| Crystal | Space group | Case | Theory | Remark | Result |
|---|---|---|---|---|---|
| triclinic AlPS2Se2 | P1, triclinic | - | HSE | - | formation energy -0.56 eV atom⁻¹ |
| orthorhombic Mo3PtB4 | Pmmm, orthorhombic | +1.5% uniaxial deformation along [100] | r²SCAN | - | optical reflectivity at a wavelength of 589 nm 60.06 %; refractive index n (λ = 589 nm) 3.171; refractive index n (λ = 193 nm) 2.110 |
| monoclinic Ag7Zn3 | C2/m, monoclinic | (001) biaxial strain, ε = -2% | SOGGA11 | - | average DOS within approximately ±0.2 eV of the Fermi level 0.252 states/eV per atom |
| monoclinic InGa3AlSb5 | Cm, monoclinic | -1.5% uniaxial deformation along [1-100] | GGA-PBEsol | - | atomic volume 29.7 Å^3/atom |
| MnN2Se2 | P-3m1 | +1.5% biaxial strain in the (0001) plane | HSE | - | magnetic moment 0.60 μB per atom |
| monoclinic NbMo2Pt2Al6 | Cm, monoclinic | - | r²SCAN | - | average DOS within approximately ±0.4 eV of the Fermi level 0.607 states/eV per atom |
| rhombohedral Sc2CF2 | R-3m, rhombohedral | under +0.75% shear between [11-20] and [0001] | SevenNet-0+D3(BJ) (machine-learned potential) | - | ΔE vs. the undeformed cell 0.117 meV per atom; tangential stress 0.384 GPa |
| PtMg7 | Fm-3m | - | TM | - | average DOS within approximately ±0.2 eV of the Fermi level 0.374 states/eV per atom |
| WZ indium(III) phosphide | - | under +1.5% shear between [0001] and [1-100] | SevenNet-l3i5 (machine-learned potential) | - | ΔE vs. the undeformed cell 0.591 meV per atom; tangential stress 0.480 GPa |
| orthorhombic HfCoGa2 | Cmcm, orthorhombic | biaxially strained by +2% in the (100) plane, cell otherwise fixed | r²SCAN | doubtful | ΔE vs. the undeformed cell 11.91 meV per atom |
| monoclinic C21H12OS2 | P2/c, monoclinic | - | DSH | - | calculated electronic band gap 2.35 eV |
| cubic Hf4BP3 | Pm-3m, cubic | at p = 4.5 GPa | PBEsol+SOC | - | average DOS within approximately ±0.2 eV of the Fermi level 0.362 states/eV per atom |
| monoclinic Au2Al2SeS3 | C2, monoclinic | - | PET-MAD-S 1.6 (machine-learned potential) | - | arithmetic mean of the Voigt and Reuss shear moduli 19.51 GPa; Hill-averaged Young's modulus 50.86 GPa; Voigt-Reuss-Hill Poisson ratio ν_VRH 0.303; polycrystalline longitudinal elastic wave velocity v_l 3.398 km s⁻¹; polycrystalline transverse sound velocity 1.806 km s⁻¹; Debye temperature Θ_D from the average sound velocity 215.7 K |
| tetragonal In5GaP2As4 | P4mm, tetragonal | at p = 4.5 GPa | HSE | - | average DOS within approximately ±0.4 eV of the Fermi level 0.367 states/eV per atom |
| orthorhombic K2Pd2CoS4 | Fmmm, orthorhombic | AFM, alternating (100) planes | r²SCAN | doubtful: it includes the strain energy of another functional's geometry | energy relative to the ferromagnetically initialized state -5.00 meV per Co atom |
| rock salt vanadium monocarbide | Fm-3m, cubic | - | MS1 | - | average DOS within approximately ±0.2 eV of the Fermi level 0.536 states/eV per atom; average Fermi velocity 4.954 10⁵ m/s |